Q: What does PET-OMAD-S (machine-learned potential) give for intermetallic Cu$_3$In$_2$ (space group C2/m, No. 12) (remark: doubtful: it relaxed to a cell whose proportions differ from the given one's by over 8%)?
A: The lowest zone-center optical phonon frequency (negative if imaginary) is 98.57 cm-1.

Q: What does N12 give for BeCd$_3$Te$_4$ (beryllium cadmium telluride) (space group I$\bar{4}$2m, No. 121)?
A: The enthalpy of formation is -0.3 eV atom⁻¹.